As measured, Mg2CoH5 (P4/nmm) has a formation enthalpy of -215 kJ/mol, or -0.279 eV/atom. At the r²SCAN level, Mg2CoH5 in P4/nmm shows a formation energy per atom of -0.3 eV/atom.
According to r2SCAN+rVV10, Bi3SbO7 in P-1, #2 has a formation energy per atom of -1.5 eV/atom.
At the r2SCAN+rVV10 level, BeGeN2 in Pna21, #33 shows a formation energy per atom of -0.8 eV/atom.
At the r²SCAN level, Mn3Sb in P63/mmc shows a formation energy per atom of 0.0 eV/atom.
According to r²SCAN, Co3Al2Sn2 in Immm, #71 has a formation energy per atom of -0.1 eV/atom.
At the r2SCAN+rVV10 level, Na4BaAs2 in R-3m, #166 shows a formation energy per atom of -0.8 eV/atom.
At the r²SCAN level, K2MnS2 in Ibam shows a formation energy per atom of -1.4 eV/atom.
According to r²SCAN, Fe2Co3Al in Cmmm, #65 has a formation energy per atom of -0.3 eV/atom.
As measured, Ti2Ni (Fd-3m) has a formation enthalpy of -20 kcal/mol, or -0.289 eV/atom (298 K). At the r²SCAN level, Ti2Ni in I4/mmm, #139 shows a formation energy per atom of -0.3 eV/atom.
According to r²SCAN, Mg2Ir12Si7 in P-6, #174 has a formation energy per atom of -0.6 eV/atom.
At the r²SCAN level, Ti8RhCu3 in P4/mmm, #123 shows a formation energy per atom of -0.2 eV/atom.
At the r2SCAN+U+rVV10 level, Na2Cu5Si4O14 in P-1, #2 shows a formation energy per atom of -2.1 eV/atom.
Measurements on Nd2Zr2O7 (Fd-3m) find a formation enthalpy of -967.24 kcal/mol (298 K). According to r²SCAN, Nd2Zr2O7 in Fd-3m, #227 has a formation energy per atom of -3.8 eV/atom.
According to r2SCAN+rVV10, AgCdGaTe3 in Cm, #8 has a formation energy per atom of -0.4 eV/atom.
According to r²SCAN, LiBaAgAs2 in I-4m2 has a formation energy per atom of -0.8 eV/atom.
According to r²SCAN, dolomite-type BaTi(BO3)2 in R-3, #148 has a formation energy per atom of -3.1 eV/atom.